At the DFT-r2SCAN level, Ca4SmO(BO3)3 [Cm] shows a bulk modulus of 107 GPa.

At the DFT-r2SCAN level, TiTaB4 [Immm] shows a bulk modulus of 291 GPa.

According to DFT-r2SCAN, K2ZnSi [Cmcm] has a bulk modulus of 19 GPa.

At the DFT-r2SCAN level, PtGaO4 [I4_1md] shows a bulk modulus of 233 GPa.

According to DFT-r2SCAN, La2NiPt4Si3 [P-4m2] has a bulk modulus of 152 GPa.

According to DFT-r2SCAN, Y2Ni3RuGa4 [P-4m2] has a bulk modulus of 126 GPa.

At the DFT-r2SCAN level, MnZnSb [P2_1/m] shows a bulk modulus of 58 GPa.

At the DFT-r2SCAN level, Ca4O3F2 [C2/m] shows a bulk modulus of 85 GPa.

At the DFT-r2SCAN level, V2Rh5Ir [Amm2] shows a bulk modulus of 291 GPa.

At the r2SCAN+rVV10 level, Ni5SbSe2 [I4/mmm] shows a bulk modulus of 58 GPa.

At the DFT-r2SCAN level, La2YIn [P4/mmm] shows a bulk modulus of 42 GPa.

According to DFT-r2SCAN, Zr4Ir3Pd [Pm] has a bulk modulus of 168 GPa.

According to DFT-r2SCAN, CoNiIr [Imm2] has a bulk modulus of 240 GPa.

According to DFT-r2SCAN, Ca3Ni [Pnma] has a bulk modulus of 23 GPa.

At the r2SCAN+rVV10 level, CdAs2 [P2_1/c] shows a bulk modulus of 50 GPa.

At the r2SCAN+rVV10 level, AgCu2SbTe4 [I-42m] shows a bulk modulus of 53 GPa.